Calculated properties

wurtzite zinc oxide (space group P6₃mc, #186), nitrogen-sulfur pair (N_O–S_O), charge +2, spin 1/2, about C1 symmetry, nucleus: Zn with 3 O at 1.95 to 1.97 Å and 1 N at 2.05 Å, 2.05 Å from the atom with the most spin
functional: r²SCAN on HSE06 geometries
remark: the isotropic part lacks core polarization
⁶⁷Zn isotropic hyperfine interaction A_iso: -11.7 MHz
⁶⁷Zn anisotropic hyperfine constant b (A∥ = a + 2b): 1.33 MHz